At the PBEsol level, MnInAl (space group Fmmm) (-0.8% biaxial strain in the (010) plane) shows a longest In–X distance (X = first-shell neighbor) of 3.162 angstrom and a lattice strain Δd/d0 of the (010) planes of 0.242 %.
According to PBE, In2NAs (space group Pmn2_1) has a longest In–X distance (X = first-shell neighbor) of 2.292 angstrom.